## h-BN [P63/mmc], B-site Mo
DFT-HSE06 results
remark: a charge may not be stable
lowest stable charge state: -2 e

## CoAl(110) slab with one Sb atom substituted at the Co site 4.1 Å below its Al/Co-terminated surface
r2SCAN+rVV10 on rescaled rev-vdW-DF2 geometries results
remark: the same calculation in rev-vdW-DF2 missed its lab check on pure metals; the slab may have a lower magnetic state
formation energy of substitutional Sb on the Co site relative to SbH3(g) − 3/2 H2(g) and ferromagnetic Co(s): 3.49 eV

## rearranged bare β-Ga2O3(010) after 2-for-1 replacement of oxygen by fluorine (7.3 O replaced per nm²), removal of one surface atom as GaF3(g), cell area 1.37 nm²
HSE06//r2SCAN+rVV10 results
remark: not checked against measurements; a rebuilt layer, which a real surface needn't reach; an upper bound
minimum removal energy over the sites sampled, any ligands coming from the surface: 3.99 eV

## Mo (110), bare, Mo(C6H6)2 adsorbed, supercell area of 1.12 nm²
r2SCAN+rVV10 results
remark: a structure isn't fully relaxed; crowded by its periodic images; the adsorbed molecule has a nearly broken bond
molecular ΔE_ads (negative for binding): -4.48 eV